Calculated properties

Ga5Ta6 (space group P63/mmc), Cd at the Ga position (Cd_Ga) (next to 8 Ta), 1 in 20 by TM => density of states within about 0.4 eV of the Fermi level 0.458 states/eV per atom